{"formula": "YGaS2", "sg": "R-3m, rhombohedral", "xc": "r2SCAN", "magnetization M [μB per atom]": 0.0}
{"formula": "LaCu4Al", "sg": "Cmmm, orthorhombic", "xc": "r2SCAN", "magnetization M [μB per atom]": 0.0}
{"formula": "CsRbI", "sg": "R3m, rhombohedral", "xc": "vdW-DF-cx", "layer exfoliation energy [meV Å⁻²]": 18.9}
{"formula": "solid solution of 28 mol% GaSb in AlSb, Zn-doped at a level of 10^19.35 cm⁻³, grown under hydrogen (10^−1 bar, 700 °C, anion share 0.7) and thermally annealed at 450 °C", "xc": "r²SCAN", "remark": "in holes, at the solubility limit", "base-10 logarithm of the doping limit per cm³": 20.62}
{"formula": "Pt3Bi4Te2", "sg": "P31m, trigonal", "xc": "rev-vdW-DF2", "formation energy per atom [eV per atom]": -0.3}
{"formula": "Pd6P", "sg": "P4/mmm, tetragonal", "case": "(111) slab", "xc": "r2SCAN", "WF [eV]": 5.0}
{"formula": "Zn(OH)2", "sg": "Cmc21", "xc": "an optimally tuned hybrid (PBE-based)", "tuned amount of Fock exchange in the short range [%]": 33.8, "⟨r²⟩ − ⟨r⟩² of the Wannier function used for tuning [Å²]": 0.86}
{"formula": "SrGeCl4", "sg": "P2/c, monoclinic", "xc": "vdW-DF-cx", "magnetization M [μB per atom]": 0.0}
{"formula": "ZrPt6Sn", "sg": "Fm-3m, cubic", "xc": "r2SCAN", "volumetric mass density [g/cm^3]": 17.58, "energy relative to the most stable decomposition products [meV per atom]": 47, "E_coh [eV per atom]": 6.07, "total density of states (TDOS) at EF [per eV per atom]": 0.20}
{"formula": "B-doped diamond (C) grown at 1700 °C with a dopant concentration of 10^19.65 cm⁻³", "xc": "HSE (25% exact exchange, 33% in cubic BN)", "acceptor energy level [eV]": 0.318}
{"formula": "K7LiSc8Cl16F16", "sg": "Fmm2, orthorhombic", "xc": "HSE06", "magnetization M [μB per atom]": 0.0}
{"formula": "LaNiCu", "sg": "P-6m2, hexagonal", "xc": "r2SCAN", "computed band gap [eV]": 0.0}